Calculated properties

Compound, Symmetry, Case, Theory, Remark, Result
a-Ga2O3, -, "O atom (neighbours Ga at 1.88 Å (which has 4 O), Ga at 1.93 Å (4 O), Ga at 1.94 Å (5 O); 2.36 Å from the defect) at an O vacancy (charge 0; the missing O was bonded to 3 Ga; nearest metals Ga at 1.5 Å, Ga at 1.6 Å, Ga at 2.1 Å, Ga at 3.2 Å and Ga at 3.4 Å), broadened by 1 eV, energy scale aligned to the experimental peak of ZnO", LAK with a full core hole on r2SCAN geometries, such values missed their lab check; a learned potential made the glass, rising-edge energy at 0.25 Mb in the O K-edge absorption spectrum 532.00 eV; center of mass of the O K-edge XAS spectrum between 528 and 548 eV 538.73 eV; energy of the 1st of 3 peaks in the oxygen K-edge X-ray absorption spectrum 534.9 eV; hν at the 2nd of 3 O K-edge absorption maxima 537.9 eV; O K-edge absorption peak energy (3rd of 3 peaks) 540.2 eV
isolated Ga adatom on H-terminated Si(100)-(2×1) (one H per dimer atom), -, -, PBEsol, the same calculation in r2SCAN+rVV10 missed its lab check on metal adatoms, "E_ads (vs. isolated atom, negative = bound) -1.546 eV"
added Ca atom in a-LaAlO3, -, EF = Eg/2 above the VBM, r2SCAN, not checked against measurements; a learned potential made the glass, stable charge state q 2 e
reaction Co(acac)2(g) + 2 SiH3N(CH3)2(g) → CoSi2(s) + 2 HN(CH3)2(g) + 2 CH3CCH(g) + 2 HCHO(g) + 2 CO(g) + 3 H2(g), -, acac: acetylacetonate, RPBE//rev-vdW-DF2, "this method missed its lab check, putting depositions too far uphill", electronic reaction energy ΔEr 5.92 eV; ΔG at 200 °C with each gas at 1 bar -0.35 eV; ΔG at 300 °C with each gas at 1 bar -1.52 eV; ΔG at 400 °C with each gas at 1 bar -2.68 eV
wurtzite GaN, P63mc, "Li on Ga's site next to Mg on Ga's site, in its lowest form at each charge", DD-r2SCAN, the pair may not be bound; not checked against measurements, "lowest principal elastic dipole moment at charge -2 and EF = Ev (positive sign: defect expands the lattice) 6.1 eV; intermediate principal value of the elastic dipole tensor (positive = expansive) for charge state -2, Fermi level at the VBM 7.5 eV; largest elastic dipole eigenvalue at charge -2, Fermi energy at the valence-band maximum (positive if the lattice expands) 8.4 eV"
"(2×2)-O/Ru(0001) (0.25 ML, hcp hollow)", -, "surface O atom (bonded to 3 Ru, and to Hf of the adsorbate; 0.1 Å above the adsorbate-free surface's top heavy atom) beside intact adsorbed Hf(MeCp)2Me(OMe), 0.57 nm⁻² coverage", r2SCAN ΔSCF on r2SCAN+rVV10 geometries, "its lab check passed, but had no case like this; at best metastable, as a reacted form is lower", "EB(O 1s) (EF = 0, calibrated to one experimental line) 530.51 eV"
low quartz (SiO2), -, "defect pair of Ga replacing Si and a Cu interstitial (Ga_Si–Cu_i), charge -1, spin 1/2, about C1 symmetry, nucleus: O with 2 Si at 1.62 Å, 3.0 Å from the atom with the most spin", PBEsol on HSE06 geometries, this charge is never the stable one, isotropic hyperfine interaction with the oxygen-17 nucleus -19.7 MHz; A_dip(¹⁷O) (A∥ = A_iso + 2A_dip) -1.81 MHz; ¹⁷O quadrupole coupling constant -5.32 MHz; local spin population from Voronoi analysis 0.023 electrons
3C-SiC, F-43m, "Ir on Si's site, 3C polytype, charge 0, spin 1/2, about Cs symmetry, nucleus: C with 3 Si at 1.87 to 1.91 Å and 1 Ir at 1.99 Å, 1.99 Å from the atom with the most spin, mean of 2 alike", PBEsol on HSE06 geometries, probably depends on the cell's size, "isotropic ¹³C hyperfine coupling constant -0.59 MHz; dipolar part of the ¹³C hyperfine interaction, (A∥ − A_iso)/2 3.11 MHz; local spin population from Voronoi analysis 0.034 electrons"
•Si≡Si3 defect near the HfSiO4/Si(001) interface, -, "0.6 Å into the Si from interface 1, the upper (001) face of Si against HfSiO4, total charge +1, reaction: Si-H + H in a bond of the channel → bare Si + H2", HSE06 + transition-state theory with a kT/h prefactor, one path at one site in one model; the H2 is bound to the site; the reactants have a lower arrangement; this method missed its lab check, log₁₀ of the forward reaction rate (s⁻¹) including zero-point energy at 125 °C 4.0; log₁₀ of the forward reaction rate (s⁻¹) including zero-point energy at 400 °C 7.8
dmap* + HCOOH* → Hdmap* + HCOO* on Cu(111), -, "Hdmap: 1-dimethylamino-2-propanol, dmap: 1-dimethylamino-2-propoxide", harmonic transition-state theory on RPBE//rev-vdW-DF2, "no saddle, as the path falls straight to the products", "log10(kf/s⁻¹) at 200 °C, per site at unit coverages 12.3; log10(kf/s⁻¹) at 300 °C, per site at unit coverages 12.3; log10(kf/s⁻¹) at 400 °C, per site at unit coverages 12.3; log10 kb (s⁻¹ per site, unit coverages) at 300 °C 9.4"
TiSi2, Fddd, "dissolved Sb, rich limits set by the pure elements or spontaneous vacancies, ignoring other compounds", RPBE on r2SCAN geometries, the same calculation in r2SCAN missed its lab check, "activation energy for Si-vacancy-mediated diffusion at equilibrium under Ti-rich conditions, referenced to the most stable site 2.01 eV; Si-rich equilibrium activation enthalpy of diffusion via V_Si, with its most stable site as the zero of energy 2.78 eV"
monoclinic P21/c HfO2 with 6.25% cation-site Sr doping and 3.12% of O sites vacant for charge compensation, -, "in-plane cell vectors of the polar phase's (001) plane scaled by 0% biaxial strain, own orientation of lowest energy, one special quasi-random Hf30Sr2O62 cell", HSE06 on r2SCAN+rVV10 geometries, not checked against measurements, "top of the occupied states relative to that of the polar orthorhombic Pca2_1 film, anion-aligned 0.08 eV; conduction band minimum relative to that of the polar Pca21 film (aligned at the anions) -0.09 eV"
monoclinic (P21/c) Hf0.5Zr0.5O2 with Ce on 12.5% of the cation sites, -, "clamped to the polar phase's (001) plane at -2% biaxial strain, in its own lowest orientation, one quasi-random Hf14Zr14Ce4O64 cell", LDA, not checked against measurements; the monoclinic phase is strongly distorted, total energy relative to the ferroelectric orthorhombic (Pca2_1) film -3.5 meV per formula unit
thermal NiCp2/O3 ALD of Ni on Ni(111), -, "doses: 10 Pa for 2 s then 100 Pa for 10 s, with 5 s purges", a mean-field microkinetic model on rev-vdW-DF2 (worse than guessing on published processes), "this model missed its lab check; the growth of metal is probably false, as such processes give oxides; may miss an oxide, with no Hubbard U; the model has no sink for the precursor's carbon, so any that stays limits growth; no sign that the precursor is stable; saturation is unsure, as dense layers rebuild the surface; the precursor may go on decomposing, so the real window may end far lower; the film may be impure; the window has gaps", ALD window upper limit (scan range 50–400 °C) 400 °C
non-crystalline Ga-Zn oxide of metal composition Ga:Zn = 2:1, -, "O atom (bonded to 2 Ga and 1 Zn; to 2 Ga without the defect; 3.38 Å from the defect) at an O vacancy (charge +2; the missing O was bonded to 2 Ga and 1 Zn; nearest metals Ga at 2.0 Å, Ga at 2.4 Å, Zn at 2.9 Å, Ga at 3.0 Å and Zn at 3.7 Å)", HSE06 on r2SCAN geometries, such values missed their lab check; a learned potential made the glass; includes a lasting rearrangement of the glass, ¹⁷O quadrupole coupling C_Q (eQV_zz/h) 4.12 MHz
GaP, F-43m, "sheared along [11-2] on (111), cell otherwise free to relax", r2SCAN, -, ΔV/V0 at shear strain γ = 1.4% 0.0 %; ΔV/V0 at shear strain γ = 3.5% 0.0 %; ΔV/V0 at shear strain γ = 7% -0.1 %; ΔV/V0 at shear strain γ = 10.5% -0.2 %; ΔV/V0 at shear strain γ = 14% -0.3 %; ΔV/V0 at shear strain γ = 17.5% -0.6 %
clean (001) face of HfO2 in the monoclinic phase, -, "N atom (in C6H16NSi; bonded to 2 C and Si) of reacted SiH3(NiPr2) (split into C6H16NSi (on Hf and O) and H (on Hf)), 0.95 nm⁻² coverage", PBEsol ΔSCF on r2SCAN+rVV10 geometries, "not checked against measurements; the surface is metastable, as it has a lower form; other products may be lower", ΔEB(N 1s) relative to gaseous SiH3(NiPr2) (reference N bound to 2 C and Si) 0.12 eV
5-coordinated surface site of ScF3 (100), -, "ligand transfer F* + HCOOH → HCOO* + HF, which hands HCOO to a top Sc atom (originally bonded to 5 F), in-plane supercell area: 1.62 nm2", transition-state theory on ωB97M-V//r2SCAN+rVV10, r2SCAN+rVV10 missed its lab check on barriers; a lower path may exist, "base-10 logarithm of the forward rate constant in s⁻¹ at 150 °C, with the adsorbed state as the initial state -7.7; base-10 logarithm of the forward rate constant in s⁻¹ at 250 °C, with the adsorbed state as the initial state -3.9; base-10 logarithm of the forward rate constant in s⁻¹ at 350 °C, with the adsorbed state as the initial state -1.3"
the reaction Zr(CH3CH(CH2)CH3)I3* + H* → ZrI3* + CH3CH(CH3)CH3* on Al-terminated D023-ZrAl3(110), -, -, harmonic transition-state theory on rev-vdW-DF2, this method missed its lab check on barriers, "log10(kf/s⁻¹) at 200 °C, per site at unit coverages 5.7; log10(kf/s⁻¹) at 300 °C, per site at unit coverages 7.0; log10(kf/s⁻¹) at 400 °C, per site at unit coverages 8.0; log10 kb (s⁻¹ per site, unit coverages) at 300 °C 5.8"
α-Al2O3, R-3c, "interstitial Ru, charge -1, spin 1/2, about C1 symmetry, nucleus: O with 3 Al at 1.86 to 2.01 Å and 1 Ru at 2.01 Å, 2.01 Å from the atom with the most spin", r2SCAN on HSE06 geometries, "this charge is never the stable one; the sign means little, as η is near 1", ¹⁷O quadrupole coupling constant -3.71 MHz
Ir, Fm-3m, "cleavage through a sheet of Pb on Ir sites in the (111) plane, 3.91 Pb per nm² or 1 per 4 primitive cells of the plane, neutral cell, cut between atomic planes 2.22 Å apart", RPBE on rescaled r2SCAN geometries, the same calculation in r2SCAN missed its lab check, "relaxed ΔW_sep per Pb atom (bulk-to-surface E_seg, negative if embrittling) -3.19 eV; relative change in relaxed cleavage energy compared with the pristine crystal -47.1 %"
the reaction Rh(CH2CHCH2)(CO)2* → Rh(CH2CCH2)(CO)2* + H* on Si-terminated MnP-type RhSi(011) (axes b < a < c) precovered with 20.2 Rh per nm², -, 1.58 nm² cell, RPBE//rev-vdW-DF2, an adsorbed state may be short-lived; it may split as it lands; the surface itself rearranges, transition-state energy relative to the adsorbed reactant 0.87 eV
added Y atom in a-TaC, -, "relaxed from the largest voids, site-averaged", PBEsol on r2SCAN geometries, "the same calculation in r2SCAN missed its lab check; a learned potential made the glass; an estimate, as the glass settled further at some sites; the glass settled further at some sites; other atoms move most in some hops; single hops understate the barrier to diffusion", "E_sol at the saddle point of the easiest hop, referenced to bulk Y 1.12 eV"
intermediate in the aqueous cleavage of the Al-N bond of AlF2(H2O)-NHAl(OH)2(H2O) (a cluster model of AlN) by H2O2 (keeping its O-O bond), -, "3 further explicit waters, etchant at 1 mol/L, a path on which the metal first binds the new group; at this point: with the bond whole and a new group other than water on the metal", ωB97M-V/SMD//B3LYP-D4, -, Wiberg bond index of the Al–N bond to the leaving group 0.40; IAO net charge q(Al) of the central atom 1.49 e; leaving N atom charge (IAO) -1.05 e